Relaxed structures from a DFT study of the etch step (*N)3SiF + CF4(g) → (*N)2SiF2 + *N(CF3) (CF4 breaking the Si-N back bond) on amorphous Si3N4 with 4.3 F and 4.3 NH per nm²

They can include metastable forms, forms that only their symmetry keeps from distorting, and reference structures, such as a clean host or a free molecule. Many lattices were held, and may come from another functional. Learned potentials proposed many of the starting structures, and made any amorphous part.

A slab (1 C, 9 F, 18 H, 41 N and 31 Si atoms), relaxed in r2SCAN+rVV10 with the first 39 atoms held:
100
Lattice="10.7284 0 0 0.5929 10.8538 0 0 0 25" pbc="T T F"
H 2.188 4.547 6
H 5.754 2.33 6.18
H 10.494 4.261 6.169
H 3.997 7.335 6.398
H 6.981 8.052 6.418
H 3.483 2.948 6.589
H 6.258 10.457 6.727
H 5.228 4.859 6.786
Si 1.007 4.577 6.898
H 1.956 8.568 7.009
H 10.335 1.802 7.179
N 3.734 6.919 7.282
Si 5.192 1.868 7.478
N 3.711 2.662 7.536
N 8.811 6.255 7.483
H 2.967 10.382 7.474
N 5.474 0.144 7.553
H 8.732 0.884 7.606
H 11.187 8.916 7.608
N 0.959 6.191 7.706
Si 7.428 7.49 7.714
N 8.138 0.096 7.828
Si 4.791 5.75 7.882
Si 2.231 7.385 7.867
N 10.335 8.554 8.019
N 1.193 3.546 8.275
Si 10.277 6.88 8.401
N 3.258 10.443 8.433
Si 10.619 2.415 8.501
N 6.178 6.616 8.522
Si 6.697 0.455 8.707
N 6.376 2.136 8.839
Si 2.889 3.427 8.774
Si 9.291 9.658 8.783
Si 8.696 4.95 8.914
N 7.897 8.588 8.904
N 9.094 3.269 8.985
N 3.942 4.813 9.137
N 2.371 7.853 9.543
Si 2.266 0.798 9.617
N 0.543 1.139 9.562
Si 3.482 9.263 9.637
Si 7.494 3.034 9.816
N 9.794 5.96 9.792
N 7.269 4.74 9.882
N 3.086 2.267 10
N 4.98 8.642 10.03
Si 6.64 8.917 10.038
Si 6.419 6.199 10.211
N 7.104 10.531 10.347
N 9.644 10.514 10.314
Si 3.925 5.095 10.826
N 3.425 10.565 10.81
Si 10.525 0.256 10.894
Si 1.955 7.072 11.111
N 7.057 7.579 11.07
N 5.007 6.293 11.236
N 2.298 5.34 11.281
N 7.785 2.451 11.42
Si 10.016 5.753 11.46
Si 8.426 10.328 11.518
Si 3.659 2.456 11.628
N 4.652 3.798 11.629
Si 4.685 7.943 11.637
N 0.959 9.679 11.619
N 11.095 7.056 11.744
N 10.496 4.111 11.83
N 3.025 7.998 12.148
N 4.747 1.268 12.221
Si 9.423 2.744 12.234
N 10.48 1.359 12.256
Si 1.43 4.242 12.34
Si 4.373 10.707 12.267
Si 10.635 8.568 12.44
N 8.952 8.859 12.376
Si 6.463 1.751 12.487
H 4.989 4.092 12.54
N 8.706 6.023 12.536
Si 7.918 7.51 12.507
N 2.208 2.708 12.56
N 5.27 9.271 12.62
N 7.378 0.386 12.89
Si 2.126 9.363 12.862
Si 1.272 1.4 13.209
H 8.633 5.405 13.335
N 2.927 10.843 13.314
H 5.507 9.119 13.593
F 6.303 2.785 13.691
F 8.973 3.047 13.733
F 1.408 4.933 13.784
F 7.031 7.561 13.838
H 7.999 10.769 13.782
N 0.855 8.789 13.88
F 4.389 5.51 14.217
H 0.954 8.104 14.617
F 0.802 1.79 14.668
F 3.752 3.73 15.276
C 4.173 4.973 15.422
F 5.306 4.986 16.105
F 3.262 5.69 16.057

A slab (1 C, 9 F, 18 H, 41 N and 31 Si atoms), relaxed in r2SCAN+rVV10 with the first 39 atoms held:
100
Lattice="10.7284 0 0 0.5929 10.8538 0 0 0 25" pbc="T T F"
H 2.188 4.547 6
H 5.754 2.33 6.18
H 10.494 4.261 6.169
H 3.997 7.335 6.398
H 6.981 8.052 6.418
H 3.483 2.948 6.589
H 6.258 10.457 6.727
H 5.228 4.859 6.786
Si 1.007 4.577 6.898
H 1.956 8.568 7.009
H 10.335 1.802 7.179
N 3.734 6.919 7.282
Si 5.192 1.868 7.478
N 3.711 2.662 7.536
N 8.811 6.255 7.483
H 2.967 10.382 7.474
N 5.474 0.144 7.553
H 8.732 0.884 7.606
H 11.187 8.916 7.608
N 0.959 6.191 7.706
Si 7.428 7.49 7.714
N 8.138 0.096 7.828
Si 4.791 5.75 7.882
Si 2.231 7.385 7.867
N 10.335 8.554 8.019
N 1.193 3.546 8.275
Si 10.277 6.88 8.401
N 3.258 10.443 8.433
Si 10.619 2.415 8.501
N 6.178 6.616 8.522
Si 6.697 0.455 8.707
N 6.376 2.136 8.839
Si 2.889 3.427 8.774
Si 9.291 9.658 8.783
Si 8.696 4.95 8.914
N 7.897 8.588 8.904
N 9.094 3.269 8.985
N 3.942 4.813 9.137
N 2.371 7.853 9.543
Si 2.236 0.796 9.648
N 0.517 1.112 9.559
Si 3.479 9.268 9.654
Si 7.494 3.035 9.822
N 9.796 5.938 9.77
N 7.278 4.743 9.882
N 4.986 8.659 10.036
Si 6.645 8.93 10.041
N 2.976 2.318 10.097
Si 6.44 6.204 10.207
N 9.681 10.428 10.324
N 7.138 10.535 10.359
Si 3.994 5.077 10.816
N 3.365 10.562 10.847
Si 10.544 0.206 10.913
Si 1.988 7.04 11.064
N 7.061 7.594 11.08
N 5.044 6.289 11.246
N 2.363 5.334 11.258
N 7.812 2.429 11.406
Si 10.044 5.713 11.421
N 4.863 3.757 11.451
Si 8.466 10.253 11.532
Si 3.758 2.509 11.638
N 0.385 7.022 11.63
Si 4.724 7.944 11.641
N 10.575 4.073 11.792
N 0.935 9.67 11.779
N 3.058 7.939 12.109
N 4.725 1.238 12.222
N 10.477 1.34 12.237
Si 9.462 2.738 12.209
H 5.249 4.06 12.343
Si 4.268 10.713 12.346
Si 1.468 4.362 12.38
N 8.986 8.794 12.416
Si 6.485 1.681 12.461
N 8.739 5.975 12.506
Si 7.938 7.462 12.51
Si 10.658 8.451 12.475
N 5.215 9.287 12.648
N 7.372 0.305 12.877
N 2.576 3.09 12.881
Si 2.147 9.178 12.933
H 8.657 5.348 13.298
N 2.819 10.72 13.433
Si 0.704 0.802 13.616
H 5.58 9.158 13.583
F 6.373 2.704 13.671
F 9.018 3.057 13.705
F 1.232 5.257 13.682
H 7.612 0 13.809
F 7.02 7.484 13.817
N 0.943 8.396 13.882
F 4.176 4.267 14.1
C 3.189 3.309 14.173
H 1.122 7.516 14.348
F 11.007 10.814 14.495
F 0.859 2.043 14.573
F 3.774 2.195 14.63
F 2.393 3.743 15.137

A slab (1 C, 9 F, 18 H, 41 N and 31 Si atoms), relaxed in r2SCAN+rVV10 with the first 39 atoms held:
100
Lattice="10.7284 0 0 0.5929 10.8538 0 0 0 25" pbc="T T F"
H 2.188 4.547 6
H 5.754 2.33 6.18
H 10.494 4.261 6.169
H 3.997 7.335 6.398
H 6.981 8.052 6.418
H 3.483 2.948 6.589
H 6.258 10.457 6.727
H 5.228 4.859 6.786
Si 1.007 4.577 6.898
H 1.956 8.568 7.009
H 10.335 1.802 7.179
N 3.734 6.919 7.282
Si 5.192 1.868 7.478
N 3.711 2.662 7.536
N 8.811 6.255 7.483
H 2.967 10.382 7.474
N 5.474 0.144 7.553
H 8.732 0.884 7.606
H 11.187 8.916 7.608
N 0.959 6.191 7.706
Si 7.428 7.49 7.714
N 8.138 0.096 7.828
Si 4.791 5.75 7.882
Si 2.231 7.385 7.867
N 10.335 8.554 8.019
N 1.193 3.546 8.275
Si 10.277 6.88 8.401
N 3.258 10.443 8.433
Si 10.619 2.415 8.501
N 6.178 6.616 8.522
Si 6.697 0.455 8.707
N 6.376 2.136 8.839
Si 2.889 3.427 8.774
Si 9.291 9.658 8.783
Si 8.696 4.95 8.914
N 7.897 8.588 8.904
N 9.094 3.269 8.985
N 3.942 4.813 9.137
N 2.371 7.853 9.543
Si 2.266 0.799 9.617
N 0.542 1.139 9.562
Si 3.482 9.262 9.636
Si 7.495 3.033 9.816
N 9.793 5.961 9.792
N 7.269 4.739 9.883
N 3.085 2.269 10
N 4.98 8.641 10.027
Si 6.64 8.917 10.037
Si 6.419 6.199 10.211
N 7.105 10.531 10.345
N 9.645 10.514 10.313
Si 3.923 5.098 10.827
N 3.423 10.564 10.809
Si 10.525 0.258 10.895
Si 1.954 7.073 11.111
N 7.057 7.578 11.068
N 5.007 6.294 11.239
N 2.295 5.342 11.28
N 7.785 2.448 11.42
Si 10.016 5.754 11.461
Si 8.428 10.328 11.516
Si 3.657 2.458 11.629
N 4.644 3.806 11.641
Si 4.686 7.945 11.634
N 0.96 9.681 11.62
N 11.094 7.058 11.744
N 10.494 4.111 11.828
N 3.025 7.998 12.148
N 4.748 1.268 12.207
Si 9.422 2.745 12.235
N 10.48 1.36 12.258
Si 1.427 4.244 12.342
Si 4.376 10.707 12.262
Si 10.635 8.57 12.44
N 8.953 8.859 12.374
Si 6.463 1.745 12.484
N 8.705 6.023 12.536
Si 7.918 7.511 12.506
N 2.208 2.71 12.563
H 4.984 4.093 12.554
N 5.271 9.272 12.614
N 7.379 0.384 12.889
Si 2.128 9.365 12.861
Si 1.273 1.4 13.21
H 8.631 5.403 13.333
N 2.931 10.844 13.314
H 5.514 9.127 13.587
F 6.302 2.773 13.693
F 8.972 3.05 13.734
F 1.4 4.937 13.782
F 7.028 7.567 13.835
H 7.949 10.744 13.77
N 0.856 8.792 13.88
H 0.957 8.105 14.615
F 0.81 1.782 14.674
F 5.101 0.201 15.177
F 3.858 1.974 15.315
C 4.366 0.967 15.998
F 3.4 0.233 16.515
F 5.148 1.425 16.96

A slab (1 C, 9 F, 18 H, 41 N and 31 Si atoms), relaxed in r2SCAN+rVV10 with the first 39 atoms held:
100
Lattice="10.7284 0 0 0.5929 10.8538 0 0 0 25" pbc="T T F"
H 2.188 4.547 6
H 5.754 2.33 6.18
H 10.494 4.261 6.169
H 3.997 7.335 6.398
H 6.981 8.052 6.418
H 3.483 2.948 6.589
H 6.258 10.457 6.727
H 5.228 4.859 6.786
Si 1.007 4.577 6.898
H 1.956 8.568 7.009
H 10.335 1.802 7.179
N 3.734 6.919 7.282
Si 5.192 1.868 7.478
N 3.711 2.662 7.536
N 8.811 6.255 7.483
H 2.967 10.382 7.474
N 5.474 0.144 7.553
H 8.732 0.884 7.606
H 11.187 8.916 7.608
N 0.959 6.191 7.706
Si 7.428 7.49 7.714
N 8.138 0.096 7.828
Si 4.791 5.75 7.882
Si 2.231 7.385 7.867
N 10.335 8.554 8.019
N 1.193 3.546 8.275
Si 10.277 6.88 8.401
N 3.258 10.443 8.433
Si 10.619 2.415 8.501
N 6.178 6.616 8.522
Si 6.697 0.455 8.707
N 6.376 2.136 8.839
Si 2.889 3.427 8.774
Si 9.291 9.658 8.783
Si 8.696 4.95 8.914
N 7.897 8.588 8.904
N 9.094 3.269 8.985
N 3.942 4.813 9.137
N 2.371 7.853 9.543
Si 2.266 0.799 9.617
N 0.543 1.139 9.562
Si 3.482 9.262 9.637
Si 7.495 3.033 9.815
N 9.794 5.961 9.792
N 7.268 4.739 9.882
N 3.085 2.269 10
N 4.98 8.642 10.029
Si 6.64 8.917 10.037
Si 6.419 6.199 10.211
N 7.106 10.531 10.346
N 9.645 10.513 10.313
Si 3.923 5.098 10.827
N 3.423 10.564 10.809
Si 10.525 0.256 10.893
Si 1.955 7.073 11.111
N 7.058 7.578 11.069
N 5.007 6.294 11.239
N 2.295 5.342 11.28
N 7.786 2.449 11.418
Si 10.017 5.754 11.46
Si 8.428 10.326 11.517
Si 3.658 2.458 11.628
N 4.643 3.806 11.642
Si 4.687 7.946 11.636
N 0.961 9.68 11.618
N 11.096 7.057 11.746
N 10.495 4.11 11.828
N 3.026 7.998 12.148
N 4.75 1.269 12.205
Si 9.422 2.744 12.233
N 10.479 1.359 12.256
Si 1.428 4.243 12.341
Si 4.376 10.709 12.262
Si 10.636 8.57 12.441
N 8.954 8.858 12.376
Si 6.464 1.746 12.483
N 8.706 6.022 12.536
Si 7.919 7.51 12.506
N 2.207 2.709 12.56
H 4.984 4.092 12.555
N 5.272 9.273 12.616
N 7.377 0.382 12.887
Si 2.128 9.365 12.86
Si 1.272 1.4 13.208
H 8.634 5.404 13.335
N 2.931 10.845 13.313
H 5.522 9.132 13.588
F 6.308 2.777 13.689
F 8.974 3.048 13.732
F 1.402 4.934 13.783
F 7.027 7.563 13.834
H 7.978 10.761 13.778
N 0.858 8.791 13.88
H 0.958 8.107 14.617
F 0.805 1.78 14.671
F 5.094 0.383 15.197
F 3.872 2.177 15.26
C 4.349 1.178 15.979
F 3.357 0.47 16.485
F 5.109 1.647 16.952

A slab (1 C, 9 F, 18 H, 41 N and 31 Si atoms), relaxed in r2SCAN+rVV10 with the first 39 atoms held:
100
Lattice="10.7284 0 0 0.5929 10.8538 0 0 0 25" pbc="T T F"
H 2.188 4.547 6
H 5.754 2.33 6.18
H 10.494 4.261 6.169
H 3.997 7.335 6.398
H 6.981 8.052 6.418
H 3.483 2.948 6.589
H 6.258 10.457 6.727
H 5.228 4.859 6.786
Si 1.007 4.577 6.898
H 1.956 8.568 7.009
H 10.335 1.802 7.179
N 3.734 6.919 7.282
Si 5.192 1.868 7.478
N 3.711 2.662 7.536
N 8.811 6.255 7.483
H 2.967 10.382 7.474
N 5.474 0.144 7.553
H 8.732 0.884 7.606
H 11.187 8.916 7.608
N 0.959 6.191 7.706
Si 7.428 7.49 7.714
N 8.138 0.096 7.828
Si 4.791 5.75 7.882
Si 2.231 7.385 7.867
N 10.335 8.554 8.019
N 1.193 3.546 8.275
Si 10.277 6.88 8.401
N 3.258 10.443 8.433
Si 10.619 2.415 8.501
N 6.178 6.616 8.522
Si 6.697 0.455 8.707
N 6.376 2.136 8.839
Si 2.889 3.427 8.774
Si 9.291 9.658 8.783
Si 8.696 4.95 8.914
N 7.897 8.588 8.904
N 9.094 3.269 8.985
N 3.942 4.813 9.137
N 2.371 7.853 9.543
Si 2.267 0.799 9.618
N 0.543 1.139 9.562
Si 3.482 9.263 9.637
Si 7.494 3.034 9.815
N 9.793 5.961 9.792
N 7.269 4.74 9.883
N 3.087 2.268 10
N 4.98 8.641 10.029
Si 6.639 8.917 10.037
Si 6.419 6.199 10.212
N 7.105 10.531 10.347
N 9.644 10.514 10.312
Si 3.925 5.095 10.828
N 3.426 10.565 10.81
Si 10.525 0.257 10.894
Si 1.956 7.072 11.111
N 7.056 7.579 11.07
N 5.008 6.293 11.24
N 2.298 5.341 11.284
N 7.785 2.45 11.418
Si 10.016 5.752 11.459
Si 8.428 10.326 11.516
Si 3.659 2.458 11.628
N 4.651 3.801 11.635
Si 4.687 7.944 11.636
N 0.96 9.68 11.618
N 11.096 7.054 11.743
N 10.494 4.108 11.822
N 3.026 7.998 12.148
N 4.748 1.269 12.217
Si 9.422 2.744 12.232
N 10.479 1.358 12.257
Si 1.426 4.242 12.341
Si 4.374 10.708 12.266
Si 10.637 8.567 12.438
N 8.955 8.857 12.372
Si 6.464 1.747 12.485
N 8.707 6.022 12.535
Si 7.921 7.51 12.505
N 2.208 2.71 12.561
H 4.982 4.09 12.551
N 5.271 9.274 12.616
N 7.377 0.381 12.887
Si 2.127 9.364 12.86
Si 1.273 1.401 13.209
H 8.631 5.402 13.332
N 2.927 10.844 13.313
H 5.523 9.125 13.587
F 6.314 2.775 13.694
F 8.975 3.05 13.731
F 1.383 4.929 13.785
F 7.032 7.564 13.835
H 8.01 10.772 13.783
N 0.856 8.79 13.879
H 0.959 8.102 14.613
F 0.805 1.791 14.67
F 4.132 4.423 14.71
F 3.842 2.349 15.286
C 3.975 3.587 15.737
F 2.898 3.932 16.417
F 5.04 3.66 16.52

A slab (1 C, 9 F, 18 H, 41 N and 31 Si atoms), relaxed in r2SCAN+rVV10 with the first 39 atoms held:
100
Lattice="10.7284 0 0 0.5929 10.8538 0 0 0 25" pbc="T T F"
H 2.188 4.547 6
H 5.754 2.33 6.18
H 10.494 4.261 6.169
H 3.997 7.335 6.398
H 6.981 8.052 6.418
H 3.483 2.948 6.589
H 6.258 10.457 6.727
H 5.228 4.859 6.786
Si 1.007 4.577 6.898
H 1.956 8.568 7.009
H 10.335 1.802 7.179
N 3.734 6.919 7.282
Si 5.192 1.868 7.478
N 3.711 2.662 7.536
N 8.811 6.255 7.483
H 2.967 10.382 7.474
N 5.474 0.144 7.553
H 8.732 0.884 7.606
H 11.187 8.916 7.608
N 0.959 6.191 7.706
Si 7.428 7.49 7.714
N 8.138 0.096 7.828
Si 4.791 5.75 7.882
Si 2.231 7.385 7.867
N 10.335 8.554 8.019
N 1.193 3.546 8.275
Si 10.277 6.88 8.401
N 3.258 10.443 8.433
Si 10.619 2.415 8.501
N 6.178 6.616 8.522
Si 6.697 0.455 8.707
N 6.376 2.136 8.839
Si 2.889 3.427 8.774
Si 9.291 9.658 8.783
Si 8.696 4.95 8.914
N 7.897 8.588 8.904
N 9.094 3.269 8.985
N 3.942 4.813 9.137
N 2.371 7.853 9.543
Si 2.248 0.785 9.649
N 0.53 1.157 9.617
Si 3.487 9.254 9.636
Si 7.462 3.046 9.777
N 9.783 5.979 9.783
N 7.269 4.738 9.854
N 3.05 2.267 10.022
N 4.988 8.615 9.973
Si 6.656 8.904 10.056
Si 6.447 6.19 10.196
N 7.112 10.533 10.34
N 9.669 10.474 10.348
Si 3.902 5.081 10.828
N 3.41 10.543 10.87
Si 10.476 0.349 10.977
N 7.139 7.534 11.03
Si 1.949 7.078 11.076
N 2.252 5.352 11.196
N 5.039 6.245 11.218
N 7.64 2.518 11.386
Si 10.01 5.862 11.45
Si 8.418 10.341 11.542
Si 4.703 7.885 11.567
Si 3.528 2.414 11.689
N 4.479 3.793 11.743
N 11.085 7.184 11.666
N 10.445 4.215 11.814
N 1 9.887 11.868
N 3.055 7.955 12.101
N 4.709 1.256 12.18
N 10.189 1.555 12.23
Si 9.205 2.956 12.159
Si 4.549 10.588 12.193
Si 1.384 4.313 12.304
N 8.964 8.907 12.448
N 5.521 9.169 12.405
Si 6.386 1.782 12.474
Si 7.924 7.548 12.522
Si 10.667 8.641 12.518
N 2.043 2.691 12.597
H 4.844 4.086 12.643
N 8.741 6.087 12.567
N 7.31 0.422 12.871
Si 2.223 9.268 12.949
Si 0.713 1.882 13.375
H 8.73 5.486 13.38
H 5.743 9.036 13.387
N 3.446 10.353 13.547
F 8.656 3.361 13.6
F 6.189 2.77 13.704
F 1.479 5.123 13.679
H 7.413 0.026 13.794
F 7.023 7.56 13.845
N 0.958 8.626 13.933
F 0.807 0.66 14.347
F 0.228 2.986 14.407
H 1.077 7.801 14.508
C 3.969 10.181 14.828
F 5.249 10.656 14.894
F 4.046 8.859 15.179
F 3.299 10.778 15.811

A slab (1 C, 9 F, 18 H, 41 N and 31 Si atoms), relaxed in r2SCAN+rVV10 with the first 39 atoms held:
100
Lattice="10.7284 0 0 0.5929 10.8538 0 0 0 25" pbc="T T F"
H 2.188 4.547 6
H 5.754 2.33 6.18
H 10.494 4.26 6.169
H 3.997 7.335 6.398
H 6.981 8.052 6.418
H 3.483 2.948 6.589
H 6.258 10.457 6.727
H 5.228 4.858 6.786
Si 1.007 4.578 6.898
H 1.956 8.568 7.009
H 10.335 1.802 7.178
N 3.734 6.919 7.282
Si 5.192 1.868 7.478
N 3.711 2.662 7.536
N 8.811 6.255 7.483
H 2.967 10.382 7.474
N 5.474 0.144 7.553
H 8.732 0.884 7.606
H 11.187 8.916 7.608
N 0.959 6.191 7.706
Si 7.428 7.49 7.714
N 8.138 0.096 7.828
Si 4.791 5.75 7.882
Si 2.231 7.385 7.867
N 10.335 8.554 8.019
N 1.193 3.546 8.276
Si 10.277 6.88 8.401
N 3.258 10.443 8.433
Si 10.619 2.415 8.501
N 6.178 6.616 8.522
Si 6.696 0.455 8.708
N 6.376 2.136 8.84
Si 2.89 3.427 8.774
Si 9.291 9.658 8.783
Si 8.696 4.95 8.914
N 7.897 8.588 8.904
N 9.094 3.269 8.985
N 3.942 4.813 9.137
N 2.371 7.853 9.543
Si 2.247 0.786 9.647
N 0.529 1.157 9.618
Si 3.488 9.253 9.632
Si 7.462 3.046 9.777
N 9.782 5.979 9.783
N 7.268 4.738 9.854
N 3.051 2.267 10.023
N 4.988 8.614 9.974
Si 6.656 8.902 10.055
Si 6.446 6.19 10.196
N 7.11 10.532 10.341
N 9.668 10.475 10.349
Si 3.901 5.081 10.828
N 3.412 10.541 10.861
Si 10.477 0.348 10.98
N 7.138 7.534 11.03
Si 1.948 7.082 11.08
N 2.251 5.355 11.199
N 5.037 6.246 11.218
N 7.641 2.518 11.386
Si 10.008 5.863 11.45
Si 8.416 10.342 11.544
Si 4.7 7.886 11.569
Si 3.526 2.415 11.694
N 4.478 3.793 11.744
N 11.084 7.185 11.665
N 10.444 4.216 11.815
N 0.999 9.886 11.87
N 3.053 7.96 12.109
N 4.709 1.256 12.192
N 10.191 1.554 12.234
Si 9.207 2.955 12.161
Si 4.549 10.588 12.179
Si 1.382 4.312 12.305
N 8.96 8.907 12.449
N 5.513 9.168 12.411
Si 6.388 1.785 12.477
Si 7.918 7.548 12.524
Si 10.663 8.642 12.515
N 2.039 2.69 12.597
H 4.843 4.087 12.643
N 8.74 6.09 12.568
N 7.313 0.426 12.874
Si 2.219 9.272 12.965
Si 0.713 1.881 13.382
H 8.728 5.485 13.379
H 5.688 9.055 13.406
N 3.439 10.368 13.528
F 8.658 3.361 13.601
F 6.19 2.776 13.704
F 1.477 5.122 13.68
H 7.401 0.018 13.794
F 7.015 7.555 13.844
N 0.945 8.629 13.935
F 0.791 0.655 14.359
F 0.232 2.985 14.414
H 1.056 7.813 14.523
C 3.837 10.584 14.841
F 5.136 10.169 15.064
F 3.26 1.038 15.177
F 3.086 9.936 15.736
